First-principles data

Formula	Theory	Excess volume [Å]	RA [fΩ m²]
Σ7(123) grain boundary in Mo with O at interstitial sites 1 and 3	DFT-r2SCAN	0.769	1.409
Σ19 grain boundary on the (331) plane of iridium with fluorine in interstitial hole 1	DFT-r2SCAN	1.09	0.87
Ru GB (112̄3) (int. C at position 1, int. S at position 2, loose-site vacancy, sub. C at the tight site)	DFT-r2SCAN	1.43	1.087
F-doped Rh Σ3(111) GB (open and compact sites both substituted, 3-fold cell)	DFT-r2SCAN	1.34	0.652